Computed values

When amorphous Ge0.6Sc0.4O1.8 on GaN is calculated with DFT (r2SCAN) (remark: a learned potential made the glass), the density ρ of the insulating film is 3.742 g cm⁻³ and the high-frequency dielectric constant of the insulator is 3.105. When amorphous Zr0.9P0.1O2.05 on Si is calculated with DFT (r2SCAN) (remark: a learned potential made the glass; this method failed its lab check), the density ρ of the insulating film is 4.773 g cm⁻³ and the high-frequency dielectric constant of the insulator is 4.103. We ran DFT (r2SCAN) on the a-Sc₂Zr₂O₇/1L WSe₂ interface (remark: a learned potential made the glass; this method failed its lab check) and found that its density ρ of the insulating film is 4.495 g cm⁻³ and its high-frequency dielectric constant of the insulator is 4.318. When the a-Nd₀.₆Si₀.₄O₁.₇/4H-SiC interface is calculated with DFT (r2SCAN) (remark: a learned potential made the glass), the density ρ of the insulating film is 5.251 g cm⁻³ and the high-frequency dielectric constant of the insulator is 3.357. When amorphous B0.8Hf0.2O1.37N0.15 on monolayer WSe2 is calculated with DFT (r2SCAN) (remark: a learned potential made the glass; this method failed its lab check), the density ρ of the insulating film is 3.399 g cm⁻³ and the high-frequency dielectric constant of the insulator is 2.592. We ran DFT (r2SCAN) on amorphous Y0.7Zr0.3O1.65 on Si (remark: a learned potential made the glass; this method failed its lab check) and found that its density ρ of the insulating film is 5.085 g cm⁻³ and its high-frequency dielectric constant of the insulator is 3.978. We ran DFT (r2SCAN) on the a-P₀.₈Si₀.₂O₂.₄/GaN interface (remark: a learned potential made the glass) and found that its density ρ of the insulating film is 1.884 g cm⁻³ and its high-frequency dielectric constant of the insulator is 1.947. When amorphous Zr0.9Ta0.1O2.05 on AlGaAs2 is calculated with DFT (r2SCAN) (remark: a learned potential made the glass; this method failed its lab check), the density ρ of the insulating film is 5.495 g cm⁻³ and the high-frequency dielectric constant of the insulator is 4.392. When amorphous Si0.9Hf0.1O1.45N0.36 on 4H-SiC is calculated with DFT (r2SCAN) (remark: a learned potential made the glass), the density ρ of the insulating film is 2.950 g cm⁻³ and the high-frequency dielectric constant of the insulator is 2.550. When amorphous Ta2O5 on InSb is calculated with DFT (r2SCAN) (remark: a learned potential made the glass; this method failed its lab check), the density ρ of the insulating film is 6.855 g cm⁻³ and the high-frequency dielectric constant of the insulator is 3.909. We ran DFT (r2SCAN) on the a-Sn₀.₆Sc₀.₄O₁.₈/4H-SiC interface (remark: a learned potential made the glass) and found that its density ρ of the insulating film is 5.154 g cm⁻³ and its high-frequency dielectric constant of the insulator is 3.927. We ran DFT (r2SCAN) on the a-B₀.₈Hf₀.₂O₁.₃₇N₀.₁₅/GaN interface (remark: a learned potential made the glass) and found that its density ρ of the insulating film is 3.399 g cm⁻³ and its high-frequency dielectric constant of the insulator is 2.592. We ran DFT (r2SCAN) on the a-Si₀.₈Ca₀.₂O₁.₃₁N₀.₃₃/GaN interface (remark: a learned potential made the glass) and found that its density ρ of the insulating film is 2.523 g cm⁻³ and its high-frequency dielectric constant of the insulator is 2.580. When the a-Zn₀.₉Ta₀.₁O₁.₁₅/4H-SiC interface is calculated with DFT (r2SCAN) (remark: a learned potential made the glass), the density ρ of the insulating film is 5.888 g cm⁻³ and the high-frequency dielectric constant of the insulator is 4.140. We ran DFT (r2SCAN) on amorphous Si0.7Nd0.3O1.85 on GaN (remark: a learned potential made the glass) and found that its density ρ of the insulating film is 3.739 g cm⁻³ and its high-frequency dielectric constant of the insulator is 2.708. When the a-Hf₀.₇Ti₀.₃O₂/Si₃Ge interface is calculated with DFT (r2SCAN) (remark: a learned potential made the glass; this method failed its lab check), the density ρ of the insulating film is 7.440 g cm⁻³ and the high-frequency dielectric constant of the insulator is 4.368.